crystal	system	functional	remark	binding energy (positive if bound) relative to interstitial H 2.9 Å into the 4H-SiC (Fermi level at the VBM of 4H-SiC) [eV]	binding energy (positive if bound) relative to interstitial H 2.9 Å into the 4H-SiC (Fermi level at mid-gap of 4H-SiC) [eV]	binding energy (positive if bound) relative to interstitial H 2.9 Å into the 4H-SiC (Fermi level at the CBM of 4H-SiC) [eV]
silicon dangling bond (three carbon neighbors) with added hydrogen near the interface between SiO<sub>2</sub> and the (1-100) face of 4H-SiC	0.3 Å on the 4H-SiC side of interface 1	DFT-r2SCAN	one site in one model; a lower structure may be missing; the same calculation in HSE06 missed its lab check	1.22	3.61	2.70